* moganite (SiO2) (space group C2/c), +4.5% shear strain between [010] and [001]: BKS (force field) (remark: doubtful) strain energy per atom 1.872 meV/atom, shear stress component 1.103 GPa
* rhombohedral Cd5Se4Te (space group R3m, rhombohedral), +1% biaxial strain parallel to (11-20), zero out-of-plane strain: PBEsol strain energy per atom 1.559 meV/atom, average in-plane normal stress (+ tensile, − compressive) 1.067 GPa
* triclinic C12H4I4O2S4 (space group P-1, triclinic), (100) biaxial strain, ε = +0.5%: r²SCAN+rVV10+SOC strain energy per atom 0.076 meV/atom, average in-plane normal stress (+ tensile, − compressive) 0.143 GPa
* orthorhombic Sc3Ga2Al3P8 (space group Cmm2, orthorhombic), (001) biaxial strain, ε = +1.6%: r²SCAN strain energy per atom 3.113 meV/atom, average in-plane normal stress (+ tensile, − compressive) 1.420 GPa